Calculated properties

the reaction Mo(CH2CHCH2)4* → Mo(CH2CHCH2)3* + CH2CHCH2* on Mo(110) precovered with 2.9 CH2CHCH2 per nm² (1.75 nm² cell) was studied in rev-vdW-DF2 (remark: this method missed its lab check on clean surfaces' barriers; the layer rearranges into a higher form than its reference, and a lower one may exist; the search may have missed a lower arrangement of the layer; no saddle, and the path may rise further), where its energy of the proposed path's top above the adsorbed reactant equals 0.41 eV. The ligand transfer F* + SiH4 → H* + SiH3F, which hands H to a top Ga atom (originally bonded to 3 F and 2 O) on fluorinated β-Ga₂O₃(010) with 11.6×10¹⁴ F/cm² (surface unit cell of 1.37 nm²) was studied in r²SCAN+rVV10 (remark: not checked against measurements; the surface is metastable, as it has a lower form), where its adsorption energy before reaction (negative if bound) equals -0.64 eV, its reaction energy (from the separated reactants to the separated products) equals -0.19 eV, its reaction energy (from the separated reactants to the adsorbed products, before desorption) equals -1.06 eV and its desorption energy of the gaseous product equals 0.87 eV. the step SiH₄* + F* -> SiH₃* + HF* on Si-terminated tetragonal MoSi₂(112) at 16.9 F per nm² precoverage (1.24 nm² surface supercell) was studied in rev-vdW-DF2 (remark: not checked against measurements; the surface itself rearranges; the layer rearranges into a higher form than its reference, and a lower one may exist; the layer has a lower arrangement that the search missed; may include a further rebuilding of the surface), where its reaction energy (each species adsorbed separately) equals 1.05 eV. Within LAK on r²SCAN geometries, cubic SrTiO3 (Pm-3m) with Si on 6.25% of the Ti sites (1.0×10²¹ cm⁻³) (periodic array of neutral dopants, at the undoped r2SCAN lattice, no spin-orbit coupling) (remark: not checked against measurements) is found to have a dopant scattering potential for electrons (rms matrix element times cell volume, between states 0.80 Å⁻¹ apart and 0.09 eV from the band edge) of 44 eV Å³. Within r2SCAN, a near-interface Ge vacancy in SiO₂/Si₀.₅Ge₀.₅(001) (Si₀.₅Ge₀.₅ pseudomorphic to Si) (at a depth of 3.7 Å in the Si₀.₅Ge₀.₅ from interface 1, with 1 Ge + 3 Si as nearest neighbors) (remark: one site in one model; the same calculation in HSE06 missed its lab check) is found to have a transition level above valence band of Si0.5Ge0.5 (0/-1) of 0.29 eV. Within HSE06, a complex of a F-for-O substitution and a Sc-for-Mg substitution in magnesium monoxide (MgO) (#225) (charge 0, spin 1, about Cs symmetry, nucleus: O with 6 Mg at 2.10 to 2.13 Å, 4.56 Å from the atom with the most spin, mean of 2 alike) (remark: the ground state is unsure) is found to have an isotropic ¹⁷O hyperfine coupling a of -12.9 MHz, an axial ¹⁷O hyperfine coupling b (A∥ = a + 2b) of -0.62 MHz, a quadrupole coupling eQVzz/h of ¹⁷O of 0.34 MHz, a field-gradient asymmetry η of 0.34, a net spin on the atom (in its Voronoi cell) of 0.011 electrons and a net s spin on the atom (in its PAW sphere) of 0.003 electrons. A C atom (bonded to H, 2 C and Co; one of 3 alike) of intact adsorbed CoCp2 on bare Rh(111) (coverage 1.01 per nm²) was studied in PBEsol ΔSCF on r²SCAN+rVV10 geometries (remark: its lab check passed, but had no case like this; partly dissociated, with a bond stretched by over 18%; includes a rearrangement of the slab), where its core-level C 1s binding energy (from the Fermi level, calibrated to one measured line) equals 284.43 eV. the third transition state in the aqueous cleavage of the B-O bond of B(OH)2-OSi(OH)3 (a cluster model of borosilicate glass) by HF2⁻ (6 further explicit waters, etchant at 1 mol/L, associative path; at this point: B-O breaks) was studied in ωB97M-V/SMD//B3LYP-D4, where its B-O Wiberg bond order (bond to the leaving group) equals 0.32, its intrinsic atomic orbital charge on the central B equals 0.97 e and its intrinsic atomic orbital charge on the leaving O equals -0.83 e. SiI2CH3 adsorbed on Si-terminated HfSi(210) (axes b < c < a) was studied in RPBE//rev-vdW-DF2 (remark: the same calculation in rev-vdW-DF2 missed its lab check), where its formation energy (against CH4(g), SiH4(g), HI(g) and H2(g)) equals -1.99 eV. Within r2SCAN, a complex of an Al-for-Si substitution and a S-for-O substitution in α-quartz silicon(IV) oxide (q = +3) (remark: such values missed their lab check) is found to have an initial-state O 1s binding-energy shift from the perfect crystal (one atom 1.3 Å from the defect's centre) of 5.16 eV, an initial-state O 1s binding-energy shift from the perfect crystal (one atom 1.7 Å from the defect's centre) of 4.43 eV, an initial-state O 1s binding-energy shift from the perfect crystal (one atom 2.1 Å from the defect's centre) of 1.86 eV, an initial-state Si 2p binding-energy shift from the perfect crystal (one atom 3.0 Å from the defect's centre) of 2.90 eV, an initial-state Si 2p binding-energy shift from the perfect crystal (one atom 3.2 Å from the defect's centre) of 2.65 eV and an initial-state Si 2p binding-energy shift from the perfect crystal (one atom 3.3 Å from the defect's centre) of 3.47 eV. Within HISS, a C-site vacancy in 3C-carborundum (spin magnetic moments of 1 and 0 μB in charge states +1 and 0, respectively) is found to have a mass-weighted displacement ΔQ between the charge states (+1/0) of 1.96 amu^½ Å and a largest displacement of an atom between the charge states (+1/0) of 0.16 Å. free-standing 2H-WS₂ monolayer with an adsorbed Mn atom was studied in rev-vdW-DF2 (remark: such values missed their lab check), where its transition level above valence band (+2/+1) equals -0.51 eV, its transition level below conduction band (+2/+1) equals 2.38 eV and its transition level relative to the vacuum level (+2/+1) equals -6.44 eV. the aqueous cleavage of the Si-O bond of SiF3-OSiH3 (a cluster model of SiO2) by H3PO4 (1 further explicit water, etchant at 1 mol/L, an alternative to the lowest path found, associative path) was studied in r²SCAN-D4/SMD//B3LYP-D4 (remark: this method missed its lab check), where its Gibbs energy barrier at 25 °C (largest rise from the reactants or any minimum reached first) equals 54.2 kJ/mol. A Si atom (in Br3Si; bonded to 3 Br, and to O of the surface) of reacted SiBr4 (split into Br3Si (on Hf and O) and Br (on Hf)) on clean monoclinic HfO₂(1̄11) surface (θ = 0.76 nm⁻²) was studied in PBEsol ΔSCF on r²SCAN+rVV10 geometries (remark: its lab check passed, but had no case like this; other products may be lower), where its core-level Si 2p3/2 binding energy (from the vacuum level of the adsorbate-free surface, calibrated to one measured line) equals 108.50 eV. the decomposition of adsorbed SiH₃Cl to adsorbed SiH₃ and adsorbed Cl on silicon-terminated Mo₃Si(110) with 8.9 preadsorbed silicon atoms per square nanometer (1.35 nm² surface supercell) was studied in r²SCAN+rVV10//rev-vdW-DF2 (remark: not checked against measurements), where its reaction energy (each species adsorbed separately) equals -1.09 eV. HfO₂, tetragonal, S.G. P42/nmc, cation sites 6.25% Ba and 6.25% Mo (fully relaxed Hf₂₈Ba₂Mo₂O₆₄ supercell, one special quasi-random structure) was studied in LDA (remark: the same calculation in r2SCAN+rVV10 missed its lab check; the tetragonal cell is distorted, and is tetragonal only on average), where its energy relative to the polar Pca21 phase equals -13.8 meV per formula unit. Fe on Al's site in rhombohedral LaAlO3 (R-3c) (net spin 3 μB at charge +2 and 2 μB at charge +1) was studied in HISS (remark: the spin is unsure; this method missed its lab check), where its transition level above valence band (+2/+1) equals 0.90 eV and its transition level below conduction band (+2/+1) equals 5.26 eV. A Rh-for-Zn substitution in wurtzite zinc monoxide (charge +1, spin 1, about C3v symmetry, nucleus: O with 3 Zn at 1.97 to 2.01 Å and 1 Rh at 2.04 Å, 2.04 Å from the atom with the most spin, mean of 3 alike) was studied in HSE06, where its isotropic ¹⁷O hyperfine coupling a equals -27.9 MHz, its axial ¹⁷O hyperfine coupling b (A∥ = a + 2b) equals -7.15 MHz, its quadrupole coupling eQVzz/h of ¹⁷O equals 2.63 MHz, its field-gradient asymmetry η equals 0.79, its net spin on the atom (in its Voronoi cell) equals 0.172 electrons and its net s spin on the atom (in its PAW sphere) equals 0.007 electrons. The reaction Al* + 3 F* + 3 H2(g) → Al vacancy + AlH3(g) + 3 HF(g) at a top Al atom (originally bonded to 6 F) on 6-fold site of α-AlF₃(011̄2) (surface unit cell of 1.92 nm²) was studied in r²SCAN+rVV10 (remark: this method missed its lab check on which materials etch), where its overall reaction energy per atom removed equals 11.10 eV. The reaction SiH2Cl* → SiHCl* + H* (decomposition of an adsorbed fragment; the group's H moves to a surface Ge atom that is two bonds from its site) at the two atoms of one dimer (Ge-SiH2Cl and Ge-Cl) on otherwise clean Si(001)-(2×1) with a Ge top layer (surface cell area 2.36 nm²) was studied in r²SCAN+rVV10 (remark: not checked against measurements; the reference surface relaxed to a lower form), where its reaction energy equals 0.91 eV and its reaction energy (to the product, at the best site found) equals -0.31 eV. Within BEEF-vdW on rev-vdW-DF2 geometries, an ordered monolayer of the carboxylic acid C7HF5O2 (R-COOH → RCOO* + H*, R = pentafluorophenyl, H* on a surface anion) on bare α-Al2O3(0001) (2.04 molecules per nm², 2 per cell) (remark: not checked against measurements; a surface atom has sunk, which raises the work function, and another form may be as low) is found to have a reaction energy per molecule (from the uncoated surface and the gas, negative if favourable) of -2.68 eV. the cluster-model (Si10, H-capped, (111)-like) corner Si(OH)-Si bond under oxidation by ClO⁻ in aqueous solution (one-step oxidation pathway at c_etchant = 1 M, model with 3 additional explicit H₂O) was studied in ωB97M-V/SMD//B3LYP-D4 (remark: this method missed its lab check), where its Gibbs energy of the reactant complex relative to the separated reactants (25 °C) equals 13.9 kJ/mol, its Gibbs energy of the transition state relative to the separated reactants (2 Si-O bonds form, Si-Si breaks and O-Cl breaks, 25 °C) equals 36.1 kJ/mol and its Gibbs energy of the product complex relative to the separated reactants (25 °C) equals -462.4 kJ/mol. An O atom (bonded to 1 In, 1 Ga and 2 Zn; 3.56 Å from the defect) at interstitial H (charge -1; as H on metal; nearest metals Zn at 1.6 Å, In at 2.3 Å, In at 2.6 Å, Zn at 3.7 Å and Ga at 3.7 Å) in non-crystalline In–Ga–Zn oxide with [In]:[Ga]:[Zn] = 3:1:1 was studied in r2SCAN (remark: not checked against measurements; a learned potential made the glass; usually not the lowest form at this charge; includes a lasting rearrangement of the glass; without the cell's charged background, about 0.2 eV higher per unit of positive charge; with the core hole its sign may differ), where its initial-state O 1s binding-energy shift (relative to its element's mean in the defect-free film) equals 0.18 eV and its initial-state O 1s binding-energy shift (relative to the same atom without the defect) equals -0.13 eV. Within r²SCAN + Landauer transport, the boundary in a bicrystal of WC-type TaN twinned on (437̄4) (remark: this method missed its lab check on pure metals' clean boundaries; a lower structure may exist; sensitive to the cell, as the crystal has few channels) is found to have a specific resistance of 69.6 fΩ m², a mean electron reflection probability of 69.3 % and a Landauer conductance per area of 0.009959 ×10¹⁵ S/m².